DFT results

According to PBEsol on HSE06 geometries, Si on Hf's site next to Y on Hf's site in monoclinic HfO2 (P21/c) (charge 0, spin 1/2, about C1 symmetry, nucleus: Hf with 7 O at 2.02 to 2.32 Å, 2.12 Å from the atom with the most spin) (remark: a lower, rearranged state exists; the isotropic part lacks core polarization) has an isotropic hyperfine coupling constant of ¹⁷⁷Hf of -9.54 MHz and an axial part (A∥ − A_iso)/2 of the ¹⁷⁷Hf hyperfine tensor of 0.64 MHz.